Calculated properties

We ran rev-vdW-DF2//r²SCAN+rVV10 on the reaction H* + H* → H2(g) (recombinative desorption) at neighbouring atoms of two dimers in one row (Si-H and Si-H) on otherwise bare Si(001)-(2×1) with one Ga atom immediately beneath the site (slab model with a 2.36 nm² lateral cell) (remark: not checked against measurements; a bare dimer is flat rather than buckled in some state; includes a rearrangement after desorption; other bonds change too) and found that its desorption energy of the gas-phase product is -0.37 eV.
When the reaction O-H* + Hf(NMe2)4 → O-Hf(NMe2)3* + HNMe2 (first ligand exchange) on hydroxylated m-HfO2(-111) with 2.3 terminal and 2.3 bridging OH groups per nm² (slab model with a 1.31 nm² lateral cell) is calculated with HSE06-D3(BJ)//r²SCAN+rVV10 (remark: not checked against measurements; includes a rearrangement after desorption), the desorption energy of the gas-phase product is -0.21 eV.
When the etch step (*O)SiF3 + HF(g) → *OH + SiF4(g) (HF breaking the last Si-O back bond; once the site has reacted with 2 HF) on OH-covered amorphous SiO2 (4.1 nm⁻²) (1.45 nm² cell, Si site starting with 1.57, 1.57 and 1.57 Å bonds to F and one 1.59 Å bond to O) is calculated with rev-vdW-DF2//r²SCAN+rVV10 (remark: not checked against measurements; a better way to the gas may need less; one patch of a glass that a learned potential made; one site of one small amorphous model; the surface is metastable, as it has a lower form), the desorption energy of the volatile product is 0.26 eV.
We ran rev-vdW-DF2//r²SCAN+rVV10 on the etch step *AlCl + *Cl → AlCl2(g) (the Al is an adatom, and takes Cl from the terrace) on Al(111) at a terrace loading of 3.6 Cl/nm² (periodic surface cell, 1.10 nm² in area) (remark: not checked against measurements; other bonds change too; the open-shell product is less sure) and found that its desorption energy of the volatile product is 2.13 eV.
We ran RPBE//r²SCAN+rVV10 on the etch step (*Si)SiCl3 → *SiCl + SiCl2(g) (SiCl2 leaving; once the site has reacted with 2 Cl2) on Si0.5Ge0.5(100)-(2×1), with one Cl on each dimer atom (1.22 nm² cell) (remark: r2SCAN+rVV10 missed its lab check on desorption; a better way to the gas may need less; includes the strain of a crowded layer; one random arrangement of the alloy) and found that its desorption energy of the volatile product is -0.59 eV.
We ran HSE06-D3(BJ)//r²SCAN+rVV10 on the reaction O-Hf(C5H5)(NMe2)2* + H2O → O-Hf(C5H5)(NMe2)(OH)* + HNMe2 (co-reactant's ligand exchange; following O-H* + HfCp(NMe2)3 → O-Hf(C5H5)(NMe2)2* + HNMe2; the grafted Hf is bonded to one O and one OH of the surface) on hydroxylated hexagonal-phase La2O3 (0001) (OH coverage = 10.0 nm⁻²) (slab model with a 1.20 nm² lateral cell) (remark: not checked against measurements; includes a rearrangement after desorption; other bonds change too) and found that its desorption energy of the gas-phase product is -0.78 eV.
We ran RPBE//r²SCAN+rVV10 on the reaction Mg(C5H5)2(g) + H* → MgC5H5* + C5H6(g) (exchange with a surface group; the molecule's C atom bonds to the surface group's H atom, and the rest of the molecule stays on the surface) at a surface N atom on H/AlN(000-1) (0.75 ML H coverage, 1.00 nm² surface cell) (remark: not checked against measurements; includes a rearrangement after desorption) and found that its desorption energy of the gas-phase product is -1.38 eV.
When the etch step *Ir + *F → IrF(g) (the Ir is an adatom, and takes F from the terrace) on Ir(111) at a terrace loading of 1.0 F/nm² (periodic surface cell, 1.02 nm² in area) is calculated with RPBE//r²SCAN+rVV10 (remark: not checked against measurements; its electronic state is in doubt; the open-shell product is less sure), the desorption energy of the volatile product is 3.80 eV.
When the etch step *MoOCl2 + *Cl → MoOCl3(g) (the Mo is an adatom, and takes Cl from the terrace) on Mo(110) at a terrace loading of 3.6 Cl/nm² (periodic surface cell, 1.12 nm² in area) is calculated with r²SCAN+rVV10 (remark: not checked against measurements; the open-shell product is less sure; the product is barely a minimum), the desorption energy of the volatile product is 5.42 eV.
We ran HSE06-D3(BJ)//r²SCAN+rVV10 on the reaction H* + H* → H2(g) (recombinative desorption; both atoms leave one Si atom) with both atoms from the first of two neighbouring top atoms that aren't dimerised (SiH-H and SiH-H) on H-covered Si(001)-2×1, strained by +3.0% in its plane (2.51 nm² cell) (remark: not checked against measurements; includes a rearrangement after desorption) and found that its desorption energy of the gas-phase product is -0.02 eV.
When the etch step (*N)2(*NH)SiF + HF(g) + H2O(g) → (*N)(*NH)SiF2 + *NH + H2O(g) (HF breaking the Si-N back bond (to *N), with H2O as the proton's relay) on (0001) surface of β-Si3N4 with 6.0 OH nm⁻² and 6.0 NH nm⁻² (periodic surface cell, 1.50 nm² in area) is calculated with ωB97M-V//r²SCAN+rVV10 (remark: not checked against measurements; a better way to the gas may need less; the surface is metastable, as it has a lower form), the desorption energy of the volatile product is 0.52 eV.
We ran r²SCAN+rVV10 on the etch step *Sr + *OH + HF(g) → *Sr-F + H2O(g) (HF turning OH into H2O, with its F going to Sr) on hydroxylated tetragonal SrTiO3(001), SrO-ended, with 3.3 OH that bridge two Sr and 3.3 lattice OH per nm² (1.21 nm² cell) (remark: not checked against measurements; a better way to the gas may need less; the surface is metastable, as it has a lower form) and found that its desorption energy of the volatile product is 1.37 eV.
When the reaction GeH4(g) + Cl* → H* + GeH3Cl(g) (exchange with a surface group; the two bonds swap partners) at a surface Ge atom on (110) face of germanium capped with chlorine atoms (slab model with a 1.36 nm² lateral cell) is calculated with rev-vdW-DF2//r²SCAN+rVV10 (remark: not checked against measurements; includes a rearrangement after desorption; includes the strain of a crowded layer), the desorption energy of the gas-phase product is -1.12 eV.
We ran RPBE//r²SCAN+rVV10 on the etch step *WCl5 + *Cl → WCl6(g) (the W is an adatom, and takes Cl from the terrace) on W(110) at a terrace loading of 0.9 Cl/nm² (periodic surface cell, 1.13 nm² in area) (remark: not checked against measurements) and found that its negative of the adsorption energy of the gaseous product in its most stable adsorbed form found is 1.52 eV.
We ran RPBE//r²SCAN+rVV10 on the reaction O-Zr(C5H5)(NMe2)2* + H2O → O-Zr(C5H5)(NMe2)(OH)* + HNMe2 (co-reactant's ligand exchange; following O-H* + ZrCp(NMe2)3 → O-Zr(C5H5)(NMe2)2* + HNMe2; the grafted Zr is bonded to two O of the surface) on hydroxylated (-111) surface of monoclinic ZrO2, bearing 4.5 bridging OH groups per square nanometre (slab model with a 1.33 nm² lateral cell) (remark: not checked against measurements; includes a rearrangement after desorption) and found that its desorption energy of the gas-phase product is -1.80 eV.
We ran rev-vdW-DF2//r²SCAN+rVV10 on the reaction SiH2Cl* + H* → SiH2* + HCl(g) (elimination from an adsorbed fragment; the group's Cl leaves with the other site's H, and its Si atom bonds to that site) at an atom of a step's edge and a top atom bonded to it (C-SiH2Cl and Si-H) on otherwise hydrogen-terminated 4H-SiC(0001) surface with steps one bilayer high (slab model with a 2.62 nm² lateral cell) (remark: not checked against measurements) and found that its desorption energy of the gas-phase product is 0.23 eV.
We ran r²SCAN+rVV10 on the etch step *RhBr2 + *Br → RhBr3(g) (the Rh is an adatom, and takes Br from the terrace) on Rh(111) at a terrace loading of 1.0 Br/nm² (periodic surface cell, 0.99 nm² in area) (remark: not checked against measurements; r2SCAN+rVV10's magnetism here may be an artefact; the open-shell product is less sure; the product is barely a minimum) and found that its desorption energy of the volatile product is 5.75 eV.
We ran ωB97M-V//r²SCAN+rVV10 on the ligand transfer F* + Hacac → acac* + HF, which hands acac to a top Al atom (originally bonded to 4 F and 2 O) on amorphous AlOF (1.39 nm² cell) (remark: not checked against measurements; includes a rearrangement after desorption; one site of one small amorphous model; other bonds change too; the product has a lower form; the starting site has a lower form) and found that its desorption energy of the volatile product is -0.36 eV.
We ran RPBE//r²SCAN+rVV10 on the etch step *OH + *OH → *O + H2O(g) (H2O forming from OH and a neighbouring OH; once the site has reacted with 2 HCl) on bare alpha-Al2O3(0001) (periodic surface cell, 1.37 nm² in area) (remark: not checked against measurements) and found that its desorption energy of the volatile product is 0.52 eV.
We ran RPBE//r²SCAN+rVV10 on the etch step *RuOF + *F → RuOF2(g) (the Ru is an adatom, and takes F from the terrace) on Ru(0001) with 1.0 F per nm² on its terrace (1.01 nm² cell) (remark: not checked against measurements; the open-shell product is less sure) and found that its desorption energy of the volatile product is 2.97 eV.